Simulation summary

| Crystal | Space group | Method | Remark | Result |
|---|---|---|---|---|
| TmAgTe2 | P3m1 | HSE | 4f levels left out | calculated bandgap energy 1.73 eV |
| half-Heusler yttrium palladium bismuthide | - | r2SCAN+rVV10 | - | magnetization M 0.00 Bohr magnetons per atom |